Relaxed structures from a DFT study of these cases:
- tetrakis(ethylmethylamido)hafnium adsorbed on β-Si3N4(0001) with 6.0 Cl and 6.0 NH per nm²
- the reaction Cl* + Hf(NEtMe)4 → NEtMe* + HfCl(NEtMe)3 (Hf(NEtMe)4 = tetrakis(ethylmethylamido)hafnium) on β-Si3N4(0001) with 6.0 Cl and 6.0 NH per nm²

They can include metastable forms and reference structures, such as a clean host or a free molecule. Learned potentials proposed many of the starting structures, and made any amorphous part.

A slab (C12Cl9H59HfN64Si45), relaxed in r2SCAN+rVV10 with the first 60 atoms held:
190
Lattice="13.1581 0 0 -6.5791 11.3953 0 0 0 32.5" pbc="T T F"
H 10.907 0.976 6
H 6.859 1.361 6
H 1.971 1.461 6
H 4.328 4.775 6
H 0.28 5.159 6
H 8.55 5.26 6
H -2.251 8.573 6
H 6.859 8.958 6
H 1.971 9.058 6
H 4.546 1.866 6.36
H -0.657 2.727 6.36
H 9.268 3.005 6.359
H -2.033 5.664 6.36
H 5.922 6.525 6.36
H 2.69 6.803 6.359
H 4.546 9.463 6.36
H -0.657 10.323 6.36
H -3.89 10.602 6.359
N 8.772 0 7.197
Si 10.487 0.212 7.197
Si 7.731 1.378 7.197
Si 1.52 2.207 7.197
N -0.203 2.392 7.197
N 4.609 2.426 7.197
N 8.752 2.779 7.197
N 2.193 3.798 7.197
Si 3.908 4.011 7.197
Si 1.152 5.177 7.197
Si 8.099 6.006 7.197
N -1.97 6.225 7.197
N 6.376 6.19 7.197
N 2.173 6.577 7.197
N -4.386 7.597 7.197
Si -2.672 7.809 7.197
Si 7.731 8.975 7.197
Si 1.52 9.804 7.197
N -0.203 9.989 7.197
N 4.609 10.023 7.197
N -4.406 10.375 7.197
N 4.386 0 8.649
N 10.985 1.02 8.649
N 1.97 1.372 8.649
N 6.782 1.406 8.649
Si 5.059 1.591 8.649
Si -1.152 2.42 8.649
Si 9.251 3.586 8.649
N -2.193 3.798 8.649
N 4.406 4.818 8.649
N 0.203 5.205 8.649
N 8.549 5.171 8.649
Si -1.52 5.39 8.649
Si 5.427 6.218 8.649
Si 2.672 7.384 8.649
N 4.386 7.597 8.649
N -2.173 8.617 8.649
N 1.97 8.969 8.649
N 6.782 9.003 8.649
Si 5.059 9.188 8.649
Si -1.152 10.017 8.649
Si -3.908 11.183 8.649
N 8.771 0 10.106
Si 10.488 0.205 10.098
Si 7.735 1.384 10.1
Si 1.512 2.209 10.098
N -0.214 2.39 10.096
N 4.618 2.418 10.1
N 8.754 2.79 10.098
N 2.193 3.798 10.106
Si 3.91 4.003 10.099
Si 1.157 5.182 10.098
Si 8.091 6.008 10.098
N -1.963 6.217 10.097
N 6.364 6.187 10.097
N 2.177 6.587 10.097
N -4.386 7.598 10.105
Si -2.669 7.803 10.098
Si 7.736 8.982 10.099
Si 1.512 9.807 10.097
N -0.215 9.988 10.098
N 4.616 10.014 10.097
N -4.402 10.387 10.099
N 10.969 1.025 11.549
N 0.207 5.188 11.55
N 8.561 5.183 11.549
N 1.982 8.98 11.549
N 4.387 0.002 11.65
N 1.981 1.383 11.551
N 6.788 1.392 11.554
Si 5.071 1.589 11.561
Si -1.163 2.414 11.554
Si 9.248 3.597 11.557
N 10.964 3.799 11.642
N 4.39 4.822 11.552
Si -1.51 5.384 11.555
Si 5.419 6.21 11.557
Si 2.669 7.394 11.557
N 4.386 7.596 11.647
N -2.187 8.622 11.551
N 6.787 8.988 11.551
Si 5.07 9.183 11.556
Si -1.159 10.011 11.559
Si -3.908 11.195 11.559
N -0.146 2.401 12.918
N 4.579 2.48 12.929
N 8.726 2.726 12.924
N 6.439 6.193 12.921
N -2.003 6.274 12.919
N 2.142 6.52 12.92
N -0.14 9.992 12.925
N 4.578 10.074 12.92
N -4.432 10.323 12.924
Si 10.467 0.219 12.992
Si 7.737 1.359 12.999
Si 1.531 2.223 12.992
Si 3.885 4.018 12.995
Si 1.155 5.153 12.992
Si 8.118 6.025 12.989
Si -2.691 7.814 12.991
Si 7.737 8.956 12.993
Si 1.539 9.82 12.99
N 8.774 0.001 13.063
N 2.193 3.797 13.063
N -4.385 7.6 13.057
H 4.577 1.95 13.792
H -0.602 2.665 13.781
H 9.179 2.993 13.789
H -2.001 5.748 13.783
H 5.983 6.461 13.784
H 2.608 6.777 13.781
H 4.58 9.548 13.785
H -0.595 10.263 13.788
H -3.973 10.584 13.788
Cl 10.981 1.088 14.795
Cl 2.014 1.342 14.795
Cl 6.736 1.365 14.807
Cl 4.386 4.914 14.792
Cl 0.142 5.148 14.797
Cl 8.631 5.156 14.793
Cl -2.181 8.679 14.797
Cl 2.06 8.935 14.784
Cl 6.728 8.951 14.8
H -2.17 11.352 16.127
H 4.395 2.362 16.374
H 8.956 2.903 16.48
H 0.986 10.928 17.016
H 9.131 1.333 17.237
H -3.874 9.921 17.201
C -2.119 11.196 17.22
H -1.437 10.354 17.38
C 4.361 2.207 17.462
C 9.061 2.403 17.458
H 11.219 2.615 17.459
H 7.368 4.531 17.45
H 2.346 0.21 17.574
H 0.966 9.278 17.635
H 2.474 10.217 17.629
C -3.506 10.806 17.727
H 3.305 2.245 17.766
C 1.391 10.279 17.805
N 5.02 0.977 17.853
H 4.852 3.073 17.921
C 10.37 2.85 18.107
N 7.875 2.636 18.26
H 10.386 3.925 18.29
C 7.554 4.041 18.419
H -3.469 10.581 18.795
H 8.347 4.608 18.927
Hf 6.665 1.177 19.04
H 6.652 4.159 19.027
H 10.517 2.338 19.061
N 1.046 10.79 19.118
H 3.421 9.342 19.525
H 1.006 8.909 20.042
C 1.432 9.912 20.207
H 3.927 1.522 20.338
C 2.941 9.786 20.398
H 3.39 10.768 20.566
N 5.948 1.769 20.863
H 8.539 2.757 20.879
H 0.979 10.293 21.127
C 4.534 1.856 21.181
H 3.169 9.151 21.257
H 4.236 2.886 21.429
H 8.544 1.101 21.502
C 8.245 2.13 21.724
H 4.279 1.23 22.049
C 6.751 2.221 21.985
H 6.491 3.263 22.239
H 8.808 2.455 22.599
H 6.5 1.625 22.878

A slab (C12Cl9H59HfN64Si45), relaxed in r2SCAN+rVV10 with the first 60 atoms held:
190
Lattice="13.1581 0 0 -6.5791 11.3953 0 0 0 32.5" pbc="T T F"
H 10.907 0.976 6
H 6.859 1.361 6
H 1.971 1.461 6
H 4.328 4.775 6
H 0.28 5.159 6
H 8.55 5.26 6
H -2.251 8.573 6
H 6.859 8.958 6
H 1.971 9.058 6
H 4.546 1.866 6.36
H -0.657 2.727 6.36
H 9.268 3.005 6.359
H -2.033 5.664 6.36
H 5.922 6.525 6.36
H 2.69 6.803 6.359
H 4.546 9.463 6.36
H -0.657 10.323 6.36
H -3.89 10.602 6.359
N 8.772 0 7.197
Si 10.487 0.212 7.197
Si 7.731 1.378 7.197
Si 1.52 2.207 7.197
N -0.203 2.392 7.197
N 4.609 2.426 7.197
N 8.752 2.779 7.197
N 2.193 3.798 7.197
Si 3.908 4.011 7.197
Si 1.152 5.177 7.197
Si 8.099 6.006 7.197
N -1.97 6.225 7.197
N 6.376 6.19 7.197
N 2.173 6.577 7.197
N -4.386 7.597 7.197
Si -2.672 7.809 7.197
Si 7.731 8.975 7.197
Si 1.52 9.804 7.197
N -0.203 9.989 7.197
N 4.609 10.023 7.197
N -4.406 10.375 7.197
N 4.386 0 8.649
N 10.985 1.02 8.649
N 1.97 1.372 8.649
N 6.782 1.406 8.649
Si 5.059 1.591 8.649
Si -1.152 2.42 8.649
Si 9.251 3.586 8.649
N -2.193 3.798 8.649
N 4.406 4.818 8.649
N 0.203 5.205 8.649
N 8.549 5.171 8.649
Si -1.52 5.39 8.649
Si 5.427 6.218 8.649
Si 2.672 7.384 8.649
N 4.386 7.597 8.649
N -2.173 8.617 8.649
N 1.97 8.969 8.649
N 6.782 9.003 8.649
Si 5.059 9.188 8.649
Si -1.152 10.017 8.649
Si -3.908 11.183 8.649
N 8.772 0 10.105
Si 10.488 0.205 10.099
Si 7.736 1.384 10.099
Si 1.512 2.209 10.097
N -0.215 2.388 10.098
N 4.618 2.419 10.097
N 8.755 2.79 10.098
N 2.192 3.798 10.105
Si 3.909 4.004 10.097
Si 1.156 5.182 10.098
Si 8.091 6.008 10.099
N -1.962 6.216 10.098
N 6.364 6.188 10.098
N 2.175 6.588 10.098
N -4.386 7.597 10.105
Si -2.669 7.802 10.099
Si 7.736 8.981 10.098
Si 1.513 9.806 10.098
N -0.214 9.985 10.097
N 4.618 10.015 10.098
N -4.402 10.386 10.096
N 1.983 1.382 11.548
N 4.388 4.824 11.548
N 4.389 0.002 11.644
N 10.968 1.024 11.552
N 6.787 1.391 11.552
Si 5.071 1.589 11.557
Si -1.161 2.412 11.558
Si 9.248 3.597 11.559
N 10.964 3.797 11.648
N 0.206 5.186 11.551
N 8.56 5.182 11.553
Si -1.51 5.384 11.558
Si 5.418 6.212 11.558
Si 2.668 7.395 11.558
N 4.384 7.597 11.648
N -2.187 8.621 11.552
N 1.982 8.981 11.551
N 6.787 8.988 11.551
Si 5.07 9.184 11.559
Si -1.16 10.01 11.557
Si -3.905 11.194 11.553
N -0.143 2.388 12.922
N 4.579 2.481 12.922
N 8.722 2.726 12.925
N 6.436 6.195 12.923
N -2.001 6.275 12.923
N 2.139 6.523 12.922
N -0.143 9.992 12.922
N 4.577 10.074 12.924
N -4.423 10.318 12.915
Si 10.465 0.218 12.995
Si 7.735 1.357 12.995
Si 1.536 2.218 12.99
Si 3.883 4.018 12.988
Si 1.155 5.152 12.993
Si 8.114 6.022 12.996
Si -2.691 7.815 12.995
Si 7.742 8.956 12.989
Si 1.536 9.82 12.992
N 8.772 0.001 13.062
N 2.19 3.794 13.058
N -4.384 7.596 13.061
H 4.576 1.954 13.786
H -0.598 2.652 13.787
H 9.179 2.991 13.788
H -1.996 5.75 13.788
H 5.976 6.455 13.787
H 2.606 6.777 13.783
H 4.576 9.545 13.788
H -0.6 10.254 13.786
H -3.969 10.583 13.779
Cl 10.968 1.093 14.801
Cl 2.047 1.332 14.787
Cl 6.723 1.356 14.801
Cl 4.366 4.913 14.782
Cl 0.148 5.145 14.801
Cl 8.61 5.15 14.805
Cl -2.183 8.684 14.802
Cl 2.044 8.946 14.795
Cl 6.746 8.979 14.796
H 4.967 7.306 16.199
H 4.49 2.959 16.773
H 2.15 3.424 16.792
H 3.357 7.146 16.907
H 0.537 7.274 16.981
C 4.342 7.621 17.049
H 4.175 8.704 16.959
H 6.062 4.828 17.266
H -0.149 8.823 17.494
H 6.789 3.265 17.662
H 6.912 7.265 17.664
H 6.15 9.663 17.675
C 4.636 3.292 17.814
C 0.177 7.84 17.844
C 2.261 3.544 17.879
C 5.994 3.964 17.93
N 3.537 4.149 18.217
H 1.43 4.162 18.226
H -0.698 7.324 18.244
H 2.153 2.544 18.329
N 4.92 7.228 18.317
H 4.629 2.369 18.421
C 6.293 7.648 18.495
H 2.107 8.555 18.461
C 6.478 9.161 18.587
H 7.531 9.409 18.737
C 1.281 7.979 18.89
H 6.188 4.308 18.951
Hf 3.673 5.916 19.243
N 1.801 6.715 19.377
H 6.675 7.179 19.407
H 5.904 9.57 19.421
H -0.022 5.649 19.7
H 0.901 8.575 19.738
C 0.871 6.003 20.234
H 4.662 3.359 20.649
H 1.351 5.117 20.668
H 4.793 8.124 21.04
N 4.408 5.401 21.086
H 0.529 6.63 21.072
C 4.785 4.056 21.479
H 3.118 7.807 21.511
H 5.833 4.009 21.811
C 4.158 7.743 21.844
C 4.532 6.316 22.207
H 4.167 3.692 22.314
H 5.568 6.298 22.585
H 4.277 8.404 22.704
H 3.902 5.975 23.045

A slab (C12Cl9H59HfN64Si45), relaxed in r2SCAN+rVV10 with the first 60 atoms held:
190
Lattice="13.1581 0 0 -6.5791 11.3953 0 0 0 32.5" pbc="T T F"
H 10.907 0.976 6
H 6.859 1.361 6
H 1.971 1.461 6
H 4.328 4.775 6
H 0.28 5.159 6
H 8.55 5.26 6
H -2.251 8.573 6
H 6.859 8.958 6
H 1.971 9.058 6
H 4.546 1.866 6.36
H -0.657 2.727 6.36
H 9.268 3.005 6.359
H -2.033 5.664 6.36
H 5.922 6.525 6.36
H 2.69 6.803 6.359
H 4.546 9.463 6.36
H -0.657 10.323 6.36
H -3.89 10.602 6.359
N 8.772 0 7.197
Si 10.487 0.212 7.197
Si 7.731 1.378 7.197
Si 1.52 2.207 7.197
N -0.203 2.392 7.197
N 4.609 2.426 7.197
N 8.752 2.779 7.197
N 2.193 3.798 7.197
Si 3.908 4.011 7.197
Si 1.152 5.177 7.197
Si 8.099 6.006 7.197
N -1.97 6.225 7.197
N 6.376 6.19 7.197
N 2.173 6.577 7.197
N -4.386 7.597 7.197
Si -2.672 7.809 7.197
Si 7.731 8.975 7.197
Si 1.52 9.804 7.197
N -0.203 9.989 7.197
N 4.609 10.023 7.197
N -4.406 10.375 7.197
N 4.386 0 8.649
N 10.985 1.02 8.649
N 1.97 1.372 8.649
N 6.782 1.406 8.649
Si 5.059 1.591 8.649
Si -1.152 2.42 8.649
Si 9.251 3.586 8.649
N -2.193 3.798 8.649
N 4.406 4.818 8.649
N 0.203 5.205 8.649
N 8.549 5.171 8.649
Si -1.52 5.39 8.649
Si 5.427 6.218 8.649
Si 2.672 7.384 8.649
N 4.386 7.597 8.649
N -2.173 8.617 8.649
N 1.97 8.969 8.649
N 6.782 9.003 8.649
Si 5.059 9.188 8.649
Si -1.152 10.017 8.649
Si -3.908 11.183 8.649
N 8.771 0 10.106
Si 10.488 0.205 10.098
Si 7.735 1.384 10.099
Si 1.512 2.209 10.099
N -0.214 2.389 10.097
N 4.618 2.418 10.099
N 8.755 2.789 10.097
N 2.193 3.798 10.105
Si 3.91 4.003 10.099
Si 1.157 5.182 10.098
Si 8.091 6.008 10.098
N -1.963 6.217 10.097
N 6.364 6.186 10.098
N 2.177 6.587 10.097
N -4.386 7.597 10.105
Si -2.67 7.803 10.098
Si 7.736 8.981 10.097
Si 1.512 9.806 10.099
N -0.215 9.988 10.099
N 4.616 10.015 10.097
N -4.402 10.386 10.098
N 0.208 5.189 11.55
N 8.562 5.181 11.55
N 6.786 8.986 11.548
N 10.97 1.025 11.55
N 1.98 1.383 11.551
N 6.786 1.392 11.553
Si 5.07 1.588 11.561
Si -1.16 2.413 11.556
Si 9.251 3.597 11.555
N -2.192 3.798 11.642
N 4.389 4.823 11.551
Si -1.509 5.384 11.555
Si 5.419 6.21 11.557
Si 2.67 7.395 11.557
N 4.386 7.596 11.647
N -2.189 8.622 11.551
N 1.98 8.98 11.552
Si 5.069 9.184 11.556
Si -1.161 10.011 11.559
Si -3.91 11.194 11.559
N 4.385 0.001 11.651
N -0.144 2.397 12.922
N 4.578 2.481 12.927
N 8.73 2.725 12.92
N 6.438 6.188 12.921
N -2.004 6.273 12.919
N 2.144 6.523 12.921
N -0.143 9.993 12.925
N 4.576 10.075 12.92
N -4.436 10.318 12.924
Si 10.466 0.22 12.992
Si 7.74 1.36 12.993
Si 1.534 2.22 12.995
Si 3.883 4.019 12.993
Si 1.156 5.155 12.993
Si 8.116 6.018 12.992
Si -2.693 7.812 12.99
Si 7.735 8.95 12.989
Si 1.536 9.821 12.994
N 8.773 0.001 13.06
N 2.191 3.798 13.063
N 8.772 7.595 13.059
H 4.566 1.949 13.789
H -0.601 2.66 13.786
H 9.185 2.992 13.784
H -1.999 5.747 13.784
H 5.982 6.455 13.784
H 2.602 6.786 13.785
H 4.573 9.547 13.783
H -0.599 10.263 13.788
H -3.979 10.582 13.788
Cl 10.973 1.091 14.799
Cl 2.037 1.341 14.791
Cl 6.74 1.37 14.8
Cl 4.382 4.912 14.793
Cl 8.626 5.147 14.799
Cl 0.146 5.164 14.796
Cl -2.187 8.678 14.796
Cl 2.044 8.948 14.8
Cl 6.711 8.934 14.786
H 4.372 0.279 16.024
H -0.093 2.717 16.567
H 4.231 2.607 16.694
H -0.579 10.092 16.952
H -3.044 10.457 16.973
C -2.368 11.314 17.055
H -5.476 10.327 17.206
H 1.497 3.034 17.255
C 0.451 2.851 17.515
H -4.692 8.789 17.556
C -1.035 10.828 17.619
H 6.258 0.25 17.737
C 4.214 2.242 17.733
N 3.556 0.956 17.833
H 11.495 1.311 17.767
H 0.055 3.765 17.987
H 6.78 9.062 18.042
C -5.385 9.536 17.966
H 5.254 2.226 18.091
H 3.689 2.993 18.333
N 0.309 1.698 18.38
H -1.182 10.36 18.594
C 12.068 1.476 18.695
Hf 1.954 0.696 19.081
H 11.649 2.395 19.141
N -4.955 10.097 19.232
H 5.576 10.764 19.204
H -4.184 7.398 19.349
C 11.831 0.313 19.642
H 10.769 0.232 19.879
H -2.972 8.419 20.127
C -3.986 8.023 20.221
H 4.876 0.756 20.26
C -4.995 9.163 20.337
H 7.15 8.737 20.429
H 12.372 0.45 20.584
N 2.285 1.5 20.937
H 0.506 2.623 20.937
H -2.57 10.756 20.915
H -4.026 7.381 21.103
C 4.456 0.327 21.172
H -4.809 9.722 21.26
C 1.363 2.42 21.579
C 3.431 1.258 21.794
H 1.847 3.382 21.807
H 5.275 0.137 21.867
H 3.92 2.215 22.046
H 0.99 2.017 22.533
H 3.089 0.837 22.754

A slab (C12Cl9H59HfN64Si45), relaxed in r2SCAN+rVV10 with the first 60 atoms held:
190
Lattice="13.1581 0 0 -6.5791 11.3953 0 0 0 32.5" pbc="T T F"
H 10.907 0.976 6
H 6.859 1.361 6
H 1.971 1.461 6
H 4.328 4.775 6
H 0.28 5.159 6
H 8.55 5.26 6
H -2.251 8.573 6
H 6.859 8.958 6
H 1.971 9.058 6
H 4.546 1.866 6.36
H -0.657 2.727 6.36
H 9.268 3.005 6.359
H -2.033 5.664 6.36
H 5.922 6.525 6.36
H 2.69 6.803 6.359
H 4.546 9.463 6.36
H -0.657 10.323 6.36
H -3.89 10.602 6.359
N 8.772 0 7.197
Si 10.487 0.212 7.197
Si 7.731 1.378 7.197
Si 1.52 2.207 7.197
N -0.203 2.392 7.197
N 4.609 2.426 7.197
N 8.752 2.779 7.197
N 2.193 3.798 7.197
Si 3.908 4.011 7.197
Si 1.152 5.177 7.197
Si 8.099 6.006 7.197
N -1.97 6.225 7.197
N 6.376 6.19 7.197
N 2.173 6.577 7.197
N -4.386 7.597 7.197
Si -2.672 7.809 7.197
Si 7.731 8.975 7.197
Si 1.52 9.804 7.197
N -0.203 9.989 7.197
N 4.609 10.023 7.197
N -4.406 10.375 7.197
N 4.386 0 8.649
N 10.985 1.02 8.649
N 1.97 1.372 8.649
N 6.782 1.406 8.649
Si 5.059 1.591 8.649
Si -1.152 2.42 8.649
Si 9.251 3.586 8.649
N -2.193 3.798 8.649
N 4.406 4.818 8.649
N 0.203 5.205 8.649
N 8.549 5.171 8.649
Si -1.52 5.39 8.649
Si 5.427 6.218 8.649
Si 2.672 7.384 8.649
N 4.386 7.597 8.649
N -2.173 8.617 8.649
N 1.97 8.969 8.649
N 6.782 9.003 8.649
Si 5.059 9.188 8.649
Si -1.152 10.017 8.649
Si -3.908 11.183 8.649
N 8.771 0 10.105
Si 10.488 0.205 10.097
Si 7.735 1.384 10.1
Si 1.513 2.209 10.098
N -0.214 2.39 10.096
N 4.618 2.418 10.1
N 8.753 2.79 10.097
N 2.194 3.798 10.106
Si 3.91 4.003 10.099
Si 1.157 5.182 10.098
Si 8.091 6.008 10.098
N -1.962 6.218 10.097
N 6.364 6.187 10.098
N 2.177 6.587 10.097
N -4.386 7.598 10.106
Si -2.669 7.803 10.099
Si 7.736 8.981 10.099
Si 1.512 9.806 10.098
N -0.215 9.988 10.099
N 4.616 10.014 10.098
N -4.402 10.386 10.098
N 10.969 1.026 11.547
N 0.207 5.188 11.55
N 8.561 5.183 11.549
N 1.981 8.979 11.549
N 1.981 1.383 11.551
N 6.787 1.392 11.555
Si 5.071 1.589 11.562
Si -1.163 2.415 11.552
Si 9.248 3.598 11.555
N -2.195 3.8 11.64
N 4.39 4.822 11.552
Si -1.509 5.385 11.555
Si 5.419 6.211 11.558
Si 2.669 7.394 11.557
N 4.386 7.596 11.648
N -2.187 8.622 11.552
N 6.787 8.987 11.552
Si 5.07 9.184 11.558
Si -1.159 10.011 11.56
Si -3.908 11.194 11.558
N 4.387 0.002 11.65
N -0.147 2.404 12.915
N 4.582 2.48 12.931
N 8.728 2.726 12.921
N 6.439 6.193 12.921
N -2.002 6.275 12.92
N 2.141 6.521 12.92
N -0.14 9.992 12.926
N 4.58 10.078 12.921
N -4.431 10.319 12.923
Si 10.466 0.222 12.989
Si 7.739 1.36 12.998
Si 1.529 2.222 12.991
Si 3.885 4.018 12.995
Si 1.155 5.152 12.993
Si 8.118 6.021 12.992
Si -2.691 7.814 12.993
Si 7.737 8.953 12.993
Si 1.539 9.821 12.99
N 8.774 0 13.058
N 2.193 3.795 13.064
N -4.384 7.597 13.06
H 4.582 1.951 13.795
H -0.605 2.663 13.78
H 9.18 2.994 13.786
H -2 5.747 13.784
H 5.984 6.462 13.784
H 2.608 6.777 13.781
H 4.582 9.553 13.786
H -0.595 10.261 13.789
H -3.971 10.58 13.786
Cl 10.97 1.102 14.789
Cl 2 1.333 14.792
Cl 6.755 1.37 14.815
Cl 4.382 4.923 14.789
Cl 0.143 5.148 14.798
Cl 8.629 5.147 14.795
Cl -2.183 8.682 14.799
Cl 2.059 8.939 14.788
Cl 6.728 8.951 14.8
H 4.353 2.315 16.22
H -2.144 11.342 16.152
H 9.47 3.055 16.901
H 1.019 10.822 17.05
C 4.372 2.273 17.318
H -3.83 9.986 17.344
C -2.083 11.265 17.253
H 7.279 4.395 17.373
H 9.71 0.636 17.505
H -1.403 10.434 17.467
H 2.381 0.296 17.59
H 3.328 2.324 17.659
H 4.865 3.185 17.66
H 0.688 9.214 17.704
N 5.065 1.093 17.792
H 11.191 1.533 17.839
H 2.323 9.901 17.787
C -3.465 10.911 17.799
C 1.255 10.142 17.88
C 9.401 2.73 17.955
C 10.144 1.42 18.127
N 8.019 2.657 18.371
C 7.41 3.976 18.382
H 9.916 3.515 18.538
H 6.423 3.951 18.86
H -3.422 10.766 18.88
Hf 6.705 1.212 19.009
H 8.015 4.691 18.963
H 10.108 1.087 19.167
N 0.912 10.747 19.152
H 3.043 9.014 19.762
H 0.559 8.923 20.125
H 3.982 1.446 20.316
C 1.106 9.866 20.29
C 2.568 9.544 20.589
H 3.134 10.461 20.769
N 5.994 1.748 20.852
H 8.588 2.767 20.929
C 4.576 1.783 21.167
H 0.653 10.341 21.165
H 4.243 2.798 21.432
H 8.58 1.109 21.543
H 2.648 8.911 21.474
C 8.273 2.136 21.763
H 4.34 1.134 22.023
C 6.772 2.219 21.984
H 6.497 3.259 22.228
H 8.809 2.458 22.657
H 6.507 1.626 22.874

A slab (C12Cl9H59HfN64Si45), relaxed in r2SCAN+rVV10 with the first 60 atoms held:
190
Lattice="13.1581 0 0 -6.5791 11.3953 0 0 0 32.5" pbc="T T F"
H 10.907 0.976 6
H 6.859 1.361 6
H 1.971 1.461 6
H 4.328 4.775 6
H 0.28 5.159 6
H 8.55 5.26 6
H -2.251 8.573 6
H 6.859 8.958 6
H 1.971 9.058 6
H 4.546 1.866 6.36
H -0.657 2.727 6.36
H 9.268 3.005 6.359
H -2.033 5.664 6.36
H 5.922 6.525 6.36
H 2.69 6.803 6.359
H 4.546 9.463 6.36
H -0.657 10.323 6.36
H -3.89 10.602 6.359
N 8.772 0 7.197
Si 10.487 0.212 7.197
Si 7.731 1.378 7.197
Si 1.52 2.207 7.197
N -0.203 2.392 7.197
N 4.609 2.426 7.197
N 8.752 2.779 7.197
N 2.193 3.798 7.197
Si 3.908 4.011 7.197
Si 1.152 5.177 7.197
Si 8.099 6.006 7.197
N -1.97 6.225 7.197
N 6.376 6.19 7.197
N 2.173 6.577 7.197
N -4.386 7.597 7.197
Si -2.672 7.809 7.197
Si 7.731 8.975 7.197
Si 1.52 9.804 7.197
N -0.203 9.989 7.197
N 4.609 10.023 7.197
N -4.406 10.375 7.197
N 4.386 0 8.649
N 10.985 1.02 8.649
N 1.97 1.372 8.649
N 6.782 1.406 8.649
Si 5.059 1.591 8.649
Si -1.152 2.42 8.649
Si 9.251 3.586 8.649
N -2.193 3.798 8.649
N 4.406 4.818 8.649
N 0.203 5.205 8.649
N 8.549 5.171 8.649
Si -1.52 5.39 8.649
Si 5.427 6.218 8.649
Si 2.672 7.384 8.649
N 4.386 7.597 8.649
N -2.173 8.617 8.649
N 1.97 8.969 8.649
N 6.782 9.003 8.649
Si 5.059 9.188 8.649
Si -1.152 10.017 8.649
Si -3.908 11.183 8.649
N 8.772 0 10.104
Si 10.488 0.205 10.097
Si 7.736 1.384 10.098
Si 1.513 2.209 10.097
N -0.214 2.389 10.097
N 4.618 2.418 10.099
N 8.755 2.79 10.096
N 2.193 3.798 10.106
Si 3.91 4.003 10.099
Si 1.157 5.182 10.099
Si 8.091 6.008 10.098
N -1.961 6.218 10.098
N 6.364 6.187 10.098
N 2.176 6.588 10.098
N -4.386 7.597 10.106
Si -2.669 7.803 10.099
Si 7.736 8.981 10.098
Si 1.512 9.806 10.099
N -0.215 9.985 10.099
N 4.617 10.015 10.097
N -4.403 10.386 10.097
N 10.969 1.026 11.548
N 1.983 1.382 11.548
N 6.785 8.986 11.55
N 4.386 0 11.648
N 6.786 1.392 11.551
Si 5.07 1.588 11.559
Si -1.159 2.413 11.556
Si 9.252 3.598 11.554
N -2.191 3.799 11.644
N 4.389 4.823 11.552
N 0.208 5.188 11.552
N 8.562 5.182 11.55
Si -1.508 5.386 11.557
Si 5.418 6.211 11.559
Si 2.668 7.394 11.559
N 4.385 7.596 11.649
N -2.19 8.621 11.552
N 1.98 8.98 11.552
Si 5.068 9.184 11.557
Si -1.161 10.009 11.56
Si -3.909 11.193 11.557
N -0.141 2.392 12.92
N 4.58 2.479 12.926
N 8.73 2.725 12.917
N 6.437 6.19 12.923
N -2.002 6.276 12.922
N 2.14 6.522 12.925
N -0.144 9.99 12.926
N 4.574 10.078 12.919
N -4.432 10.317 12.92
Si 10.462 0.221 12.988
Si 7.738 1.361 12.992
Si 1.538 2.219 12.99
Si 3.886 4.017 12.995
Si 1.156 5.152 12.995
Si 8.116 6.018 12.994
Si -2.694 7.814 12.994
Si 7.734 8.953 12.991
Si 1.535 9.821 12.994
N 8.77 0.001 13.057
N 2.194 3.796 13.062
N 8.77 7.595 13.065
H 4.575 1.949 13.789
H -0.597 2.655 13.784
H 9.181 2.993 13.782
H -2.001 5.748 13.785
H 5.981 6.455 13.787
H 2.599 6.786 13.788
H 4.566 9.549 13.782
H -0.601 10.259 13.789
H -3.971 10.577 13.783
Cl 10.961 1.101 14.792
Cl 2.048 1.332 14.782
Cl 6.742 1.376 14.798
Cl 4.387 4.9 14.799
Cl 0.146 5.141 14.801
Cl 8.627 5.142 14.796
Cl -2.193 8.686 14.799
Cl 2.047 8.949 14.799
Cl 6.714 8.963 14.792
H -1.94 11.342 16.174
H 4.091 2.249 16.473
H -4.517 7.855 16.797
H -0.164 1.337 16.898
H -5.891 11.19 16.996
C -1.89 11.285 17.274
H 7.341 6.808 17.383
C -0.032 0.439 17.523
H 1.902 2.83 17.5
H 5.593 11.289 17.53
H 5.716 0.168 17.559
C 3.952 2.141 17.561
H -2.048 10.241 17.552
C 8.214 7.39 17.688
H 3.094 4.108 17.778
N 3.701 0.751 17.891
H 4.909 2.465 18.009
C 2.838 3.072 18.007
H 8.949 6.691 18.092
H 6.975 9.03 18.326
C 7.819 8.449 18.714
N 0.452 0.771 18.847
H 10.822 1.164 18.912
H -0.364 2.702 18.913
H -2.556 8.114 18.919
H 2.664 3.004 19.087
N -4.275 9.373 19.06
Hf 2.303 0.013 19.2
C -0.338 1.78 19.522
H 7.452 7.94 19.623
C -3.117 8.72 19.643
C 11.386 1.355 19.826
H -2.418 9.466 20.043
H 4.477 1.857 20.338
H 11.373 0.443 20.427
H 10.864 2.14 20.377
H 0.171 2.039 20.455
H -3.398 8.06 20.48
N 2.914 0.643 21.049
C 4.027 1.543 21.281
H -6.189 11.058 21.509
H -5.059 9.704 21.643
H 3.711 2.446 21.825
H 4.816 1.065 21.882
C -5.395 10.626 22.125
C 2.334 0.207 22.307
H 1.978 1.086 22.871
H -3.47 11.137 22.939
H -5.83 10.362 23.089
